First-principles data

r²SCAN on HSE06 geometries run on GaN, pair made of a native N interstitial and Fe on the Ga site, charge +2, spin 2, about C1 symmetry, nucleus: Ga with 4 N at 1.93 to 1.96 Å, 3.18 Å from the atom with the most spin (remark: may be spin-contaminated) finished: C_Q(⁶⁹Ga) = -8.07 MHz, spin density integrated over the atom's Voronoi cell = 0.009 electrons